Within rev-vdW-DF2//r2SCAN+rVV10, the reaction Ni* + pyridine(g) → Ni(py)* (py = pyridine) at a top Ni atom (originally bonded to 5 F) on NiF2(110) (1.20 nm² cell) (remark: not checked against measurements) is found to have a reaction energy of the ligand's uptake of -1.85 eV.
The reaction Al* + F* + HI(g) → AlI* + HF(g) at a top Al atom (originally bonded to 3 F and 3 O) on F-terminated α-Al2O3(0001) (10.2 F/nm²) (in a rebuilt form of the surface, 1.37 nm² cell) was studied in ωB97M-V//r2SCAN+rVV10 (remark: not checked against measurements; the surface has many rebuilt forms, and lower ones may exist), where its reaction energy of the ligand's uptake equals -0.02 eV.
Within RPBE//r2SCAN+rVV10, the reaction Zr(OCH3)2* + F* + CH3OH(g) → Zr(OCH3)3* + HF(g) at a top Zr atom (originally bonded to 6 F; already out on the surface, 6.4 Å from its lattice site) on fluorine-terminated m-ZrO2(-111) with a F surface density of 18.0 nm⁻² (in a rebuilt form of the surface, 1.33 nm² cell) (remark: not checked against measurements; includes a rearrangement of the surface; the surface has many rebuilt forms, and lower ones may exist; the surface is metastable, as it has a lower form) is found to have a reaction energy of the ligand's uptake of 0.50 eV.
Within rev-vdW-DF2//r2SCAN+rVV10, the reaction Sc(OCH3)2* + F* + Si(CH3)3(OCH3)(g) → Sc(OCH3)3* + SiF(CH3)3(g) at a top Sc atom (originally bonded to 6 F) on ScF3(100) at its sixfold site (1.62 nm² cell) (remark: not checked against measurements) is found to have a reaction energy of the ligand's uptake of 0.02 eV.
Within RPBE//r2SCAN+rVV10, the reaction GaH2* + F* + SiH4(g) → GaH3* + SiH3F(g) at a top Ga atom (originally bonded to 5 F) on GaF3(01-12) slab at its fivefold-coordinated site (2.01 nm² cell) (remark: not checked against measurements; a state may be metastable) is found to have a reaction energy of the ligand's uptake of -0.14 eV.
The reaction Al(CH3COO)* + F* + CH3COOH(g) → Al(CH3COO)2* + HF(g) at a top Al atom (originally bonded to 6 F) on alpha-AlF3 (01-12), 6-fold coordinated site (1.92 nm² cell) was studied in RPBE//r2SCAN+rVV10 (remark: not checked against measurements; a state may be metastable), where its reaction energy of the ligand's uptake equals 0.45 eV.
Within RPBE//r2SCAN+rVV10, the reaction La(CF3COO)2* + Cl* + CF3COOH(g) → La(CF3COO)3* + HCl(g) at a top La atom (originally bonded to 8 Cl) on LaCl3(10-10) (1.96 nm² cell) (remark: not checked against measurements) is found to have a reaction energy of the ligand's uptake of 0.52 eV.
The reaction Zr(OH)* + F* + H2O(g) → Zr(OH)2* + HF(g) at the added Zr atom (originally bonded to 6 F) on β-ZrF4(100) carrying one extra ZrF4 formula unit (1.54 nm² cell) was studied in rev-vdW-DF2//r2SCAN+rVV10 (remark: not checked against measurements), where its reaction energy of the ligand's uptake equals 0.18 eV.